DFT results

| compound | space group | theory | formation enthalpy [eV atom⁻¹] |
|---|---|---|---|
| Rb₄K₂OTe₂ | I4/mmm | r2SCAN+D3(BJ)-ATM | -1.22 |